DFT results

## a-InGaZnO (In:Ga:Zn = 3:2:1), nearest metal to an H on metal at an O vacancy holding two H (charge +2)
LAK on r²SCAN geometries results
remark: such values missed their lab check; a learned potential made the glass
magnitude of the ⁷¹Ga quadrupole coupling constant C_Q, averaged over 4 sites where the metal is Ga: 22.0 MHz
⁷¹Ga QCC magnitude (C_Q), min. of 4 sites where the metal is Ga: 16.6 MHz
largest magnitude of the ⁷¹Ga quadrupole coupling constant C_Q over 4 sites where the metal is Ga: 33.2 MHz
1σ spread in the absolute ⁷¹Ga quadrupole coupling constant C_Q across 4 sites where the atom is Ga: 7.6 MHz

## amorphous In-Ga-Zn oxide (In:Ga:Zn = 1:3:2), nearest metal to an H on metal at interstitial H (charge -1)
LAK on r²SCAN geometries results
remark: such values missed their lab check; a learned potential made the glass; some sites include a lasting rearrangement of the glass; most sites probably have a lower form
magnitude of the ⁷¹Ga quadrupole coupling constant C_Q, averaged over 12 sites where the metal is Ga: 20.1 MHz
⁷¹Ga QCC magnitude (C_Q), min. of 12 sites where the metal is Ga: 7.2 MHz
largest magnitude of the ⁷¹Ga quadrupole coupling constant C_Q over 12 sites where the metal is Ga: 40.1 MHz
1σ spread in the absolute ⁷¹Ga quadrupole coupling constant C_Q across 12 sites where the atom is Ga: 7.9 MHz
mean absolute ⁷¹Ga quadrupolar coupling constant C_Q for the 5 GaO_3H_1 sites: 20.5 MHz
mean absolute ⁷¹Ga quadrupolar coupling constant C_Q for the 6 GaO_4H_1 sites: 20.5 MHz

## non-crystalline Ga-Zn oxide of metal composition Ga:Zn = 5:1, metal with a share of the trapped electrons at interstitial H (charge -1; with two electrons trapped on metals)
r²SCAN results
remark: such values missed their lab check; a learned potential made the glass; some sites may ionize in a larger cell; some sites aren't minima in HSE06; most sites include a lasting rearrangement of the glass
magnitude of the ⁷¹Ga quadrupole coupling constant C_Q, averaged over 57 sites where the metal is Ga: 27.1 MHz
⁷¹Ga QCC magnitude (C_Q), min. of 57 sites where the metal is Ga: 15.5 MHz
largest magnitude of the ⁷¹Ga quadrupole coupling constant C_Q over 57 sites where the metal is Ga: 42.3 MHz
1σ spread in the absolute ⁷¹Ga quadrupole coupling constant C_Q across 57 sites where the atom is Ga: 5.8 MHz
average absolute ⁷¹Ga C_Q of the 49 Ga sites with 3 O bonds: 27.0 MHz
average absolute ⁷¹Ga C_Q of the 8 Ga sites with 4 O bonds: 27.7 MHz

## amorphous In-Ga-Zn oxide (In:Ga:Zn = 2:1:3), metal with a share of the trapped electrons at an O vacancy holding one H (charge -1; with two electrons trapped on metals)
r²SCAN results
remark: such values missed their lab check; a learned potential made the glass; most sites may ionize in a larger cell; some sites include a lasting rearrangement of the glass; most sites are probably less stable than at charge +1
magnitude of the ⁷¹Ga quadrupole coupling constant C_Q, averaged over 6 sites where the metal is Ga: 18.7 MHz
⁷¹Ga QCC magnitude (C_Q), min. of 6 sites where the metal is Ga: 14.9 MHz
largest magnitude of the ⁷¹Ga quadrupole coupling constant C_Q over 6 sites where the metal is Ga: 25.6 MHz
1σ spread in the absolute ⁷¹Ga quadrupole coupling constant C_Q across 6 sites where the atom is Ga: 4.2 MHz

## amorphous In-Ga oxide (In:Ga = 2:1), nearest metal to an H on metal at an O vacancy holding one H (charge -1; with two electrons trapped on metals)
r²SCAN results
remark: such values missed their lab check; a learned potential made the glass; most sites may ionize in a larger cell; some sites aren't minima in HSE06; some sites include a lasting rearrangement of the glass; most sites are probably less stable than at charge +1
magnitude of the ⁷¹Ga quadrupole coupling constant C_Q, averaged over 15 sites where the metal is Ga: 15.7 MHz
⁷¹Ga QCC magnitude (C_Q), min. of 15 sites where the metal is Ga: 7.7 MHz
largest magnitude of the ⁷¹Ga quadrupole coupling constant C_Q over 15 sites where the metal is Ga: 34.5 MHz
1σ spread in the absolute ⁷¹Ga quadrupole coupling constant C_Q across 15 sites where the atom is Ga: 8.9 MHz
mean absolute ⁷¹Ga quadrupolar coupling constant C_Q for the 5 GaO_3H_1 sites: 17.8 MHz
mean absolute ⁷¹Ga quadrupolar coupling constant C_Q for the 8 GaO_4H_1 sites: 16.1 MHz

## non-crystalline Ga-Zn oxide of metal composition Ga:Zn = 1:5, metal with a share of the trapped electrons at an O vacancy holding one H (charge -1; with two electrons trapped on metals)
HSE06 on r²SCAN geometries results
remark: such values missed their lab check; a learned potential made the glass; some sites may ionize in a larger cell; most sites are probably less stable than at charge +1
magnitude of the ⁷¹Ga quadrupole coupling constant C_Q, averaged over 14 sites where the metal is Ga: 24.2 MHz
⁷¹Ga QCC magnitude (C_Q), min. of 14 sites where the metal is Ga: 12.8 MHz
largest magnitude of the ⁷¹Ga quadrupole coupling constant C_Q over 14 sites where the metal is Ga: 36.9 MHz
1σ spread in the absolute ⁷¹Ga quadrupole coupling constant C_Q across 14 sites where the atom is Ga: 6.4 MHz

## non-crystalline In-Ga oxide of metal composition In:Ga = 1:5, nearest metal to an H on metal at an O vacancy holding one H (charge +1)
LAK on r²SCAN geometries results
remark: such values missed their lab check; a learned potential made the glass; some sites aren't minima in HSE06; some sites include a lasting rearrangement of the glass
magnitude of the ⁷¹Ga quadrupole coupling constant C_Q, averaged over 24 sites where the metal is Ga: 18.9 MHz
⁷¹Ga QCC magnitude (C_Q), min. of 24 sites where the metal is Ga: 7.3 MHz
largest magnitude of the ⁷¹Ga quadrupole coupling constant C_Q over 24 sites where the metal is Ga: 36.3 MHz
1σ spread in the absolute ⁷¹Ga quadrupole coupling constant C_Q across 24 sites where the atom is Ga: 7.3 MHz
mean absolute ⁷¹Ga quadrupolar coupling constant C_Q for the 16 GaO_3H_1 sites: 19.8 MHz
mean absolute ⁷¹Ga quadrupolar coupling constant C_Q for the 8 GaO_4H_1 sites: 17.2 MHz

## non-crystalline Ga-Zn oxide of metal composition Ga:Zn = 1:2, metal atom (of those within 4 Å) whose 1s level changes most at interstitial H (charge +1)
HSE06 on r²SCAN geometries results
remark: such values missed their lab check; a learned potential made the glass; most sites include a lasting rearrangement of the glass
magnitude of the ⁷¹Ga quadrupole coupling constant C_Q, averaged over 10 sites where the metal is Ga: 16.7 MHz
⁷¹Ga QCC magnitude (C_Q), min. of 10 sites where the metal is Ga: 9.8 MHz
largest magnitude of the ⁷¹Ga quadrupole coupling constant C_Q over 10 sites where the metal is Ga: 37.8 MHz
1σ spread in the absolute ⁷¹Ga quadrupole coupling constant C_Q across 10 sites where the atom is Ga: 8.5 MHz

## a-InGaZnO (In:Ga:Zn = 2:3:1), nearest metal to an H on metal at an O vacancy holding two H (charge 0)
r²SCAN results
remark: such values missed their lab check; a learned potential made the glass; some sites include a lasting rearrangement of the glass
magnitude of the ⁷¹Ga quadrupole coupling constant C_Q, averaged over 9 sites where the metal is Ga: 18.7 MHz
⁷¹Ga QCC magnitude (C_Q), min. of 9 sites where the metal is Ga: 7.1 MHz
largest magnitude of the ⁷¹Ga quadrupole coupling constant C_Q over 9 sites where the metal is Ga: 29.3 MHz
1σ spread in the absolute ⁷¹Ga quadrupole coupling constant C_Q across 9 sites where the atom is Ga: 6.8 MHz

## a-InGaZnO (In:Ga:Zn = 1:1:4), metal atom (of those within 4 Å) whose 1s level changes most at interstitial H (charge +1)
LAK on r²SCAN geometries results
remark: such values missed their lab check; a learned potential made the glass; some sites include a lasting rearrangement of the glass
largest magnitude of the ⁷¹Ga quadrupole coupling constant C_Q over 4 sites where the metal is Ga: 23.0 MHz
1σ spread in the absolute ⁷¹Ga quadrupole coupling constant C_Q across 4 sites where the atom is Ga: 6.4 MHz

## non-crystalline In-Ga oxide of metal composition In:Ga = 3:1, nearest metal to an H on metal at an O vacancy holding two H (charge 0)
HSE06 on r²SCAN geometries results
remark: such values missed their lab check; a learned potential made the glass
magnitude of the ⁷¹Ga quadrupole coupling constant C_Q, averaged over 9 sites where the metal is Ga: 22.0 MHz
⁷¹Ga QCC magnitude (C_Q), min. of 9 sites where the metal is Ga: 12.5 MHz
largest magnitude of the ⁷¹Ga quadrupole coupling constant C_Q over 9 sites where the metal is Ga: 35.0 MHz
1σ spread in the absolute ⁷¹Ga quadrupole coupling constant C_Q across 9 sites where the atom is Ga: 8.3 MHz
mean absolute ⁷¹Ga quadrupolar coupling constant C_Q for the 6 GaO_3H_1 sites: 20.3 MHz
mean absolute ⁷¹Ga quadrupolar coupling constant C_Q for the 3 GaO_4H_1 sites: 25.3 MHz